First-principles data

NbSnSe4 (C2/m), sheet, 1 layer by r2SCAN+D3(BJ) => energy of cleavage 0.36 J m-2
tetragonal Ni-Ag-Al compound Ni3AgAl4 (P4/mmm), Fe_Ni defect (site 1 of 2), substituted fraction x = 1/12 by r2SCAN+rVV10 (remark: doubtful: it includes the strain energy of another functional's geometry) => substitution energy E_sub 0.73 eV
Ba-Sr-In compound BaSrIn, (110) slab, thickness ≈ 14 Å by WC => work function 1.75 eV
orthorhombic ordered In0.5Ga0.5As (Pmc2_1), (010) slab, film 7.2 angstroms in thickness by r2SCAN+D3(BJ) => surface energy σ 0.68 J m-2
tetragonal calcium iridium cobalt silicide (CaIrCoSi2) (I-4m2), (100) slab, film 7.9 angstroms in thickness by DFT-PBEsol => density of states within about 0.2 eV of the Fermi energy 0.520 states/eV per atom
trigonal titanium platinum telluride (TiPtTe4) (P-3m1), Al_Pt defect, substituted fraction x = 1/4 by PET-OMat-S (machine-learned potential) (remark: doubtful: it includes the strain energy of another functional's geometry) => substitution energy E_sub 0.41 eV
YTaN2 (P63/mmc), (11-20) surface, 4.7 Å film by DFT-HSE06 (remark: doubtful: it includes the strain energy of another functional's geometry) => surface energy σ 2.39 J m-2
triclinic silver palladium tin fluoride (Ag2PdSnF8) (P-1) by DFT-r2SCAN (remark: doubtful) => harmonic average of the effective mass of holes over crystal directions 4.291 m₀
trigonal niobium molybdenum aluminum carbide (Nb3MoAl2C2) (P3m1) by DFT-PBEsol => second-order elastic constant C33 307.3 GPa, second-order elastic constant C44 150.8 GPa, Hill-averaged Poisson ratio 0.230, polycrystalline longitudinal elastic wave velocity v_l 7.289 km s⁻¹, shear sound speed (polycrystalline) 4.316 km s⁻¹, Debye temperature from elastic constants 590.5 K
rhombohedral aluminum zirconium carbide (Al4Zr2C5) (R-3m), Fe_Al defect (site 2 of 2), substituted fraction x = 1/12 by DFT-HSE06 => density of states within about 0.4 eV of the Fermi energy 0.060 states/eV per atom
trigonal ZnCd3S3Te (P3m1), Ga_Zn defect, substituted fraction x = 1/4 by HSEsol => computed highest occupied to lowest unoccupied eigenvalue gap 0.000 eV
YNi11Si (C2/m) by DFT-HSE06 => density of states within about 0.4 eV of the Fermi energy 0.288 states/eV per atom, spin polarization near the Fermi level -6.66 %, largest local spin magnetic moment μ_spin 1.036 μ_B